Simulation summary

According to PET-OMat-S+D3(BJ) (machine-learned potential), In$_2$Sb$_2$S$_3$Se$_3$ (R3m) has a volume of 24.3 Å³ per atom.

At the HSE06+D3 level, Zn$_3$Ga$_3$Te$_2$SeI$_3$ (P31m) shows a calculated smallest direct gap of 1.921 eV.

According to PBEsol+DMFT, Mg$_2$Sc$_2$Ni (Fmmm) has a largest lasting moment of a d shell in the paramagnet of 0.067 μB, a largest instantaneous moment of a d shell of 1.013 μB and a mass enhancement of the quasiparticles of 1.071.

At the DFT-HSE06 level, Al$_2$TaC$_3$ (P$\bar{3}$m1) (with the lattice vectors of Zr$_2$TaC$_3$) shows a density of states within about 0.2 eV of the Fermi level of 0.213 states/eV per atom.